Simulation summary

formula	symmetry	functional	heat of formation [eV per atom]	observed
wurtzite aluminum arsenide	P63mc	GGA-PBE	-0.48	AlAs (F-43m): formation enthalpy -29 kcal/mol